{"compound": "fluorinated α-Al2O3(0001), with 15.3 bridging F per nm², then modified (O replaced by 2 F: 0.7 per nm²)", "system": "recoil ejection of AlF from the surface, kick along the outward normal to the group AlF as a whole with ligands that it shared with its neighbours, which has 2 Al-O, 3 Al-F and 1 F-Al bonds to the surface and whose Al lies 3.50 Å below the highest atom, 1.37 nm² cell at 0 K", "method": "r2SCAN+rVV10 on r2SCAN geometries", "remark": "not checked against measurements", "frozen-atom removal energy (to take neutral AlF far away with every atom frozen) [eV]": 14.93}
{"compound": "Cu(100) without adsorbates", "system": "recoil ejection of Cu from the surface, kick 50° from the outward normal at a random open azimuth to the Cu atom, which has 8 Cu-Cu bonds to the surface and is outermost, 1.01 nm² cell at 0 K", "method": "PBEsol on r2SCAN geometries", "remark": "the same calculation in r2SCAN missed its lab check on differences between elements' cohesive energies", "frozen-atom removal energy (to take neutral Cu far away with every atom frozen) [eV]": 4.76}
{"compound": "bare rutile TiO2(110)", "system": "recoil ejection of O from the surface, kick along the outward normal to the O atom, which has 2 O-Ti bonds to the surface and is outermost, 1.15 nm² cell at 0 K", "method": "PBEsol on r2SCAN geometries", "remark": "not checked against measurements", "frozen-atom removal energy (to take neutral O far away with every atom frozen) [eV]": 8.54}
{"compound": "initially bare Si(100), with buckled dimers (p(2×2)), then modified (added Br: 8.5 per nm²)", "system": "recoil ejection of Br from the surface, kick along the outward normal to the Br atom, which has 1 Br-Si bond to the surface and is outermost, 1.18 nm² cell at 0 K", "method": "r2SCAN+rVV10 on r2SCAN geometries", "remark": "the same calculation in r2SCAN missed its lab check on differences between elements' cohesive energies", "frozen-atom removal energy (to take neutral Br far away with every atom frozen) [eV]": 3.69}
{"compound": "Si3N4 (β phase) (10-10), bare prior to replacing 2 N with 3 O (3.0 per square nanometre)", "system": "recoil ejection of SiO3 from the surface, kick along the outward normal to the group SiO3 as a whole with ligands that it shared with its neighbours, which has 1 Si-N and 3 O-Si bonds to the surface and whose Si lies 1.04 Å below the highest atom, 1.32 nm² cell at 0 K", "method": "PBEsol on r2SCAN geometries", "remark": "not checked against measurements", "frozen-atom removal energy (to take neutral SiO3 far away with every atom frozen) [eV]": 17.71}
{"compound": "initially bare amorphous InGaZnO4, then modified (added HCl: 7.7 per nm²)", "system": "recoil ejection of ZnCl from the surface, kick along the outward normal to the group ZnCl as a whole with ligands that it shared with its neighbours, which has 1 Zn-O, 2 Zn-Cl and 1 Cl-Zn bonds to the surface and whose Zn lies 0.91 Å below the highest atom, 1.16 nm² cell at 0 K", "method": "PBEsol on r2SCAN geometries", "remark": "not checked against measurements; a learned potential made the glass", "frozen-atom removal energy (to take neutral ZnCl far away with every atom frozen) [eV]": 6.93}
{"compound": "AlN(0001) terminated by NH2 on 75 % and NH3 on 25 % of the top-layer Al atoms", "system": "recoil ejection of NH2 from the surface, kick along the outward normal to the group NH2 as a whole, which has 1 N-Al bond to the surface and whose N lies 0.57 Å below the highest atom, 1.00 nm² cell at 0 K", "method": "r2SCAN", "remark": "not checked against measurements", "frozen-atom removal energy (to take neutral NH2 far away with every atom frozen) [eV]": 4.54}
{"compound": "aminated monoclinic HfO2(001), with 3.8 bridging NH2 and 3.8 bridging OH per nm², then modified (added HCl: 0.9 per nm²)", "system": "recoil ejection of Cl from the surface, kick along the outward normal to the Cl atom, which has 1 Cl-Hf bond to the surface and lies 0.25 Å below the highest atom, 1.06 nm² cell at 0 K", "method": "r2SCAN+rVV10 on r2SCAN geometries", "remark": "not checked against measurements", "frozen-atom removal energy (to take neutral Cl far away with every atom frozen) [eV]": 5.67}